| Compound | Space group | System | Method | Remark | Result |
|---|---|---|---|---|---|
| K2GeO3 | C2/c | - | GGA-PBE | - | ΔEf -1.59 eV/atom |
| W5Ge3 | I4/mcm | - | LDA | - | density of states within about 0.4 eV of the Fermi energy 0.603 states/eV per atom |
| Al4PN3 | P-43m | - | LDA | without LO-TO splitting | maximum zone-center phonon frequency (no LO-TO splitting) 581 1/cm |
| zinc blende SnGe | - | - | PET-MAD-S 1.6 (machine-learned potential) | - | average volume per atom 29.1 Å^3/atom |
| AlLuTa2O8 | P2 | - | MACE-MPA-0 (machine-learned potential) | without LO-TO splitting | maximum zone-center phonon frequency (no LO-TO splitting) 799 1/cm |
| ZrGeO4 | I-4m2 | - | GGA-PBEsol | - | ΔEf -2.53 eV/atom |
| hexagonal WC | P-6m2 | -3% biaxial strain in the (0001) plane, other dimensions held | PET-OMat-S (machine-learned potential) | - | lowest zone-center optical phonon frequency (negative if imaginary) 633.4 1/cm |
| Ba2LaNbO6 | Fm-3m | - | GGA-PBE | without LO-TO splitting | maximum zone-center phonon frequency (no LO-TO splitting) 773 1/cm |